DFT results

Compound	Symmetry	Case	Functional	Remark	Result	experiment
orthorhombic Al₂TlKO₄	No. 61	-	r2SCAN	-	volume 14.7 Å³ per atom	-
tetragonal ordered Cd₀.₅Zn₀.₅Ga	No. 136	-	r2SCAN	-	volume 20.3 Å³ per atom	-
cubic SbI₄	No. 215	(3 1 0) facet	r2SCAN+rVV10	perhaps lowered by a distortion	γ_surf 0.09 J m-2	-
half-Heusler TiNiSn	F-43m	-	r2SCAN	-	net magnetization 0.00 Bohr magnetons per atom	-
LuPt2Ga2	P-3m1	(11-20) surface	r2SCAN	-	γ_surf 1.19 J m-2	-
cubic NiMg₃O₄	No. 221	temperature: 300	r2SCAN+U	-	r2SCAN+U BTE 4ph share of heat-carrying phonon scattering at T = 300 K 6.0 %; r2SCAN+U BTE phonon MFP at 50% thermal conductivity accumulation at 300 K 204.6 nm	-
orthorhombic Ti₁₆O₃₁	No. 38	-	r2SCAN+U	-	largest atomic magnetic moment 0.33 Bohr magnetons; magnetic polarization J 0.00 T; energy by which FM order is favored over the best competing order -1 meV per magnetic atom	-
monoclinic AgTlGeTe₃	No. 9	-	r2SCAN	-	volume 35.2 Å³ per atom	-
monoclinic Ga₂TlKTe₃	No. 10	(1 3 1) facet	r2SCAN+rVV10	-	γ_surf 0.32 J m-2	-
Rb2CdGeS4	Pca21	(101) surface	r2SCAN+rVV10	perhaps lowered by a distortion	γ_surf 0.46 J m-2	-
AlV₂C MAX phase	No. 194	spin-orbit: if heavy	r2SCAN	-	300 K resistivity of 8-nm-wide square nanowires from r2SCAN, corrected for spin-orbit interaction where applicable 22.0 uOhm cm	-
Ti2Sn3O10	Pca21	-	r2SCAN	-	crystallographic density Dx 5.93 g/cm^3; energy above the convex hull of competing phases 20 meV/atom; cohesive energy 5.60 eV per atom	-
Cu5NiGa2S8	Imm2	-	r2SCAN	-	bulk modulus K 72 GPa	-
CuGaSi2As4	I-4	-	r2SCAN	-	bulk modulus K 81 GPa	-
rhombohedral Mo₂Nb₃B₁₂	No. 166	-	r2SCAN	-	E_f -0.57 eV per atom	-
cubic Mo₃Ta	No. 225	(2 1 1) facet	r2SCAN	-	γ_surf 3.21 J m-2	-
triclinic Zr₃HfMgY₂Li₂N₈	No. 1	-	r2SCAN	-	volume 13.3 Å³ per atom	-
tetragonal AlGaCu₂Se₄	No. 82	-	HISS	-	calculated HISS band gap 2.28 eV; calculated Eg^dir − Eg (HISS) 0.00 eV	CuAl0.5Ga0.5Se2 (alloy): band gap 2.21 eV (single crystal, 10 K, from A exciton series, wavelength-modulated reflectivity)
monoclinic AuAgSiSe₃	No. 9	temperature: 600, bands: hse06, carriers: electrons, doping: 19	AMSET without the carriers' screening of phonons (r2SCAN's bands fitted to HSE06's, with spin-orbit coupling)	-	thermoelectric power from AMSET for 10¹⁹ electrons/cm³ at 600 K -410 μV K⁻¹; maximum n-type power factor at 600 K (AMSET) 16.6 μW/(cm K²); peak n-type thermoelectric power factor S²σ at 600 K along the most favorable axis, from AMSET 25.8 μW/(cm K²); ratio of the maximum n-type power factor along the best axis to the worst-axis power factor at the same carrier concentration (AMSET, 600 K) 2.2; maximum n-type thermoelectric figure of merit at 600 K for an assumed κL 0.70	-
monoclinic CaO₂	No. 15	-	r2SCAN+rVV10	-	volume 12.2 Å³ per atom	-
rhombohedral TiScCN	No. 160	-	r2SCAN	-	E_f -1.44 eV per atom	-
CdSb2O4	P42/mbc	-	r2SCAN	-	volume 17.9 Å³ per atom	-
trigonal MgBaO₂	No. 152	-	r2SCAN	-	crystallographic density Dx 4.74 g/cm^3; energy above the convex hull of competing phases 55 meV/atom; cohesive energy 5.17 eV per atom	-
Ir2Si	Fm-3m	-	r2SCAN	-	volume 14.7 Å³ per atom	-
monoclinic AlCdCuS₃	No. 8	-	HSE06	-	calculated minimum direct band gap 1.94 eV; crystallographic density Dx 3.99 g/cm^3; energy above the convex hull of competing phases 30 meV/atom	-
tetragonal Ga₂Zn₄NbTa	No. 123	-	r2SCAN	-	net magnetization 0.00 Bohr magnetons per atom	-
monoclinic Al₂BeSiO₆	No. 14	-	r2SCAN	-	net magnetization 0.00 Bohr magnetons per atom	-
orthorhombic MnSiN₂	No. 26	-	r2SCAN	-	E_f -1.00 eV per atom	-
Y2SbTe4	Cmcm	-	optB86b-vdW	-	volume 28.9 Å³ per atom	-
rhombohedral CdGe₈S	No. 160	-	r2SCAN	-	E_f -0.11 eV per atom	-
monoclinic Al₃SiP₂ON₇	No. 6	-	r2SCAN	-	E_f -1.33 eV per atom	-
tetragonal SnPa₃N₄	No. 123	-	r2SCAN	-	crystallographic density Dx 10.33 g/cm^3; energy above the convex hull of competing phases -56 meV/atom; cohesive energy 6.94 eV per atom; DOS(EF) 0.142 per eV per atom	-